Task: estimate the PBE+D3(BJ) result for monoclinic GeSe₄Sn (#10).
Answer: mean spacing of the layers 5.929 Å

Q: What does PBE+D3(BJ) give for monoclinic Bi₅SbTe₉ (#8)?
A: The mean spacing of the layers is 10.07 Å.

Q: What does PBE+D3(BJ) give for HfSnSe2Te2 (Pm)?
A: The mean spacing of the layers is 6.454 Å.

Q: What does PBE+D3(BJ) give for Ta2MoReS8 (Cm)?
A: The mean spacing of the layers is 5.946 Å.

Q: What does r2SCAN+D3(BJ) give for In3Ga3Se2Te4 (Cm)?
A: The mean spacing of the layers is 7.638 Å.

Q: What does r2SCAN+D3(BJ) give for In2TeSe (Cm)?
A: The mean spacing of the layers is 8.744 Å.

Q: What does r2SCAN+D3(BJ) give for WMoSSe3 (Cm)?
A: The mean spacing of the layers is 6.461 Å.

Q: What does PBE+D3(BJ) give for monoclinic HfS₂Se₂Ti (#6)?
A: The mean spacing of the layers is 5.844 Å.

Q: What does PBE+D3(BJ) give for monoclinic S₅Sb₄Se (#8)?
A: The mean spacing of the layers is 9.120 Å.

Q: What does PBE+D3(BJ) give for monoclinic SSb₄SeTe₄ (#8)?
A: The mean spacing of the layers is 9.662 Å.

Q: What does PBE+D3(BJ) give for monoclinic PtS₄Sn (#12)?
A: The mean spacing of the layers is 5.310 Å.

Q: What does PBE+D3(BJ) give for monoclinic Bi₂InSbTe₆ (#8)?
A: The mean spacing of the layers is 9.976 Å.

Task: estimate the PBE+D3(BJ) result for monoclinic Pt₃S₂Se₄ (#12).
Answer: mean spacing of the layers 4.790 Å

Task: estimate the PBE+D3(BJ) result for monoclinic BiSbSeTe₂ (#12).
Answer: mean spacing of the layers 9.851 Å

Q: What does PBE+D3(BJ) give for monoclinic HfTe₄V (#10)?
A: The mean spacing of the layers is 6.424 Å.

Task: estimate the r2SCAN+D3(BJ) result for monoclinic Mo₄S₃Se₅ (#8).
Answer: mean spacing of the layers 6.408 Å